Calculated properties

compound; system; method; density of states within about 0.4 eV of the Fermi level [states/eV per atom]; spin polarisation near the Fermi level [%]; net spin moment of the cell [μB]; largest spin moment on one atom [μB]
L12 CrPt3; Ni atom occupying a Pt lattice site, 1 out of 24; HSE06; 0.558; 19.38; 28.65; 3.423